Simulation summary

Ba2Ti5O9 [Pmm2, no. 25] was studied in r²SCAN+U (remark: has imaginary modes; without LO-TO splitting), where its ω_max(Γ) equals 627 cm-1.

Na4Zr2Si3O12 [R-3c] was studied in r2SCAN, where its r.m.s. amplitude of thermal vibration of O along the c-axis at T = 298 K equals 0.130 Å and its rms displacement of O perpendicular to c at 298 K equals 0.114 Å.

RbIO4 [I41/a, no. 88] (T = 300 K) was studied in r2SCAN, where its lattice thermal conductivity κL of an individual 100 nm crystallite along the a axis equals 0.85 W/m·K, its lattice thermal conductivity along the b axis within a single 100 nm grain equals 0.85 W/m·K and its lattice thermal conductivity κL of an individual 100 nm crystallite along the c axis equals 0.76 W/m·K.

Within r2SCAN, ZnGaAlSe4 [I-4, no. 82] (T = 300 K) is found to have a κL,a of 7.6 W/m·K, a κL,b of 7.6 W/m·K and a lattice thermal conductivity κl in the c direction of 11 W/m·K.